Calculated properties

Ni3Sn4 [C2/m], Ni3Sn4-type structure, axes b < c < a, β = 105°, in tension along [100], other stresses relaxed by DFT (r2SCAN) → stored elastic energy at 1% elongation 0.8 meV atom⁻¹, stored elastic energy at 2.5% elongation 4.9 meV atom⁻¹, stored elastic energy at 5% elongation 18.8 meV atom⁻¹, stored elastic energy at 7.5% elongation 40.4 meV atom⁻¹, stored elastic energy at 10% elongation 67.9 meV atom⁻¹, stored elastic energy at 12.5% elongation 99.0 meV atom⁻¹